1. tetragonal HfAu5Al [P4/mmm, no. 123]: SevenNet-0 (machine-learned potential) (remark: doubtful: it relaxed to a cell whose proportions differ from the given one's by over 8%) volume 18.6 Å³/atom